Within r²SCAN+rVV10, the band of the bend of OH bonded to two Hf (the 3rd highest in wavenumber of 3 such; 3 modes per cell) at the reacting site before the step O-H* + O-HfCl3* → (O)2HfCl2* + HCl (earlier: HfCl4 binds at O-H and loses Cl as HCl; one surface proton had also moved) on hydroxylated monoclinic HfO2(001) slab carrying 7.6 bridging OH groups per square nanometer (1.1 nm² cell) (remark: not checked against measurements) is found to have a per-cell infrared absorption intensity for light polarized normal to the surface of 18 km/mol.
Within PBEsol, the band of the N-H stretch of hydrogen-bonded NH2 bonded to Hf and Si (one mode per cell) at the reacting site after the step N-H* + HfBr4 → N-HfBr3* + HBr on (0001) face of beta-Si3N4 carrying 6.0 NH2 sites and 6.0 NH sites per nm² (1.5 nm² cell) (remark: not checked against measurements; the product may have lower forms; rough, from few k-points) is found to have an IR band intensity per simulation cell (sum over both field directions parallel to the surface) of 460 km/mol.
Within r2SCAN, zirconium oxide in Pca21 (polar orthorhombic structure, axes b < c < a, in tension along [100], other stresses relaxed) (remark: not checked against measurements; the functionals may not fail in the same way) is found to have an engineering strain at the peak of the tensile stress–strain curve of 5.0 %.
Within r²SCAN + Landauer transport, the Co-on-Al substitutional defect at a CsCl-type NiAl Σ5 (210)[001] symmetric tilt CSL boundary (2.73 solute atoms per nm²) (remark: this method missed its lab check on pure metals' clean boundaries; what a magnetic solute adds depends strongly on the functional; the functionals differ on the solute's moment; may not be converged) is found to have a solute-induced increase in specific grain boundary resistance of 0.218 fΩ m², a Sharvin-corrected specific resistance of 1.04 fΩ m², a mean probability of electron backscattering at the interface of 51.3 % and a Landauer conductance per unit area of 0.4954 ×10¹⁵ S/m².
An O atom (bonded to 2 In and 1 Ga at 1.93 to 2.11 Å) in amorphous In-Ga-O with In:Ga = 1:1 (defect-free, quenched sample 7) was studied in HSE06 on r²SCAN geometries (remark: such values missed their lab check; a learned potential made the glass), where its C_Q (e²qQ/h) of ¹⁷O equals 5.30 MHz.
The ligand transfer F* + AlH(CH3)2 → H* + AlF(CH3)2, which hands H to a top Hf atom (originally bonded to 6 F) on HfF4 in the amorphous phase (1.39 nm² cell) was studied in r²SCAN+rVV10 (remark: one site of one small amorphous model), where its hydrogen-hafnium distance in the transition-state geometry, for the bond that forms equals 1.87 angstrom, its aluminum-fluorine distance in the transition-state geometry, for the bond that forms equals 2.28 angstrom, its Al-H separation at the saddle point (bond broken in the reaction) equals 2.07 angstrom, its F-Hf separation at the saddle point (bond broken in the reaction) equals 1.96 angstrom and its lower bound on the imaginary frequency of the transition state equals 166 cm⁻¹.
Within harmonic transition-state theory on optB88-vdW//rev-vdW-DF2, the HCl* dissociation step to Cl* + H* on RhAl(110), Al/Rh termination, 8.9 O per nm² precoverage (1.01 nm² cell) (remark: the same calculation in rev-vdW-DF2 missed its lab check on clean surfaces' barriers; the surface itself rearranges; the saddle has no imaginary mode on a rigid slab; may include a further rebuilding of the surface) is found to have a log10 kb (s⁻¹ per site, unit coverages) at 300 °C of 2.1.
Within optB88-vdW//rev-vdW-DF2, an adlayer of vtms on Al/Cu-terminated η2-CuAl(001) (axes b < c < a) (1.23 nm² cell, vtms: vinyltrimethylsilane, SiC5H12) (remark: not checked against measurements; the surface itself rearranges; a forced packing, past saturation) is found to have an integral adsorption energy per adsorbate at 4.1 nm⁻² (negative if bound) of -0.33 eV.
The reaction O-AlCl2* + H2O2 → O-AlCl(OOH)* + HCl (co-reactant's ligand exchange; following O-H* + AlCl3 → O-AlCl2* + HCl; the grafted Al is bonded to one O and one OH of the surface) on α-cristobalite SiO2(101) surface with 4.9 single silanol groups/nm² (1.63 nm² cell) was studied in r²SCAN+rVV10, where its computed thin-slab band gap including surface states before the reaction equals 6.41 eV, its computed HOMO–LUMO gap of the thin slab at the TS (including surface states) equals 4.72 eV and its computed energy gap of the reacted thin slab including surface states once any gaseous product has left equals 5.37 eV.
Within TASK, an O vacancy with added N near the interface of orthorhombic Hf0.5Zr0.5O2(100) on amorphous Al2O3 (0.0 Å into the amorphous Al2O3 from interface 1) (remark: one site in one model; a metastable level in HSE06; the glass itself may hold the carrier; the same calculation in HSE06 missed its lab check) is found to have an Et − EV (+3/+2, o-Hf0.5Zr0.5O2) of 0.56 eV.
a near-interface interstitial O atom in the Al2SiO5-on-GaN(0001) stack (3.1 Å into the amorphous Al2SiO5 from interface 2, the N face, (000-1), of GaN against Al2SiO5, bonded to 1 Al + 1 O at charge +1, bonded to 1 Al + 1 Si at charge -2) was studied in HSE06 (remark: one site in one model; this method missed its lab check), where its E(+1/0) − EV, with EV of GaN equals 0.29 eV, its trap depth below the GaN conduction band edge, +1/0 transition equals 2.93 eV, its (+1/0) charge transition level above the a-Al2SiO5 VBM equals 1.19 eV and its Ec − E(+1/0), amorphous Al2SiO5 equals 4.53 eV.
The band of the Al-O stretch of OH bonded to two Al (mixed with the bend of OH bonded to two Al; 2 modes per cell) at the reacting site before the step O-H* + O-Hf(OH)3* → (O)2Hf(OH)2* + H2O (earlier: HfCl4 binds at O-H and loses Cl as HCl, then H2O replaces the grafted group's Cl with OH, releasing HCl (three times)) on hydroxylated α-Al2O3(0001), with 15.3 bridging OH per nm² (1.4 nm² cell) was studied in PBEsol (remark: not checked against measurements; less sure, as it couples to atoms that were held; rough, from few k-points), where its IR band intensity per simulation cell (sum over both field directions parallel to the surface) equals 420 km/mol.